PBEsol gives Y4PdZn (space group No. 123) a volume of 24.9 Å³/atom.
MS2 predicts that NbIrZn (space group No. 189) has a volume of 15.0 Å³/atom.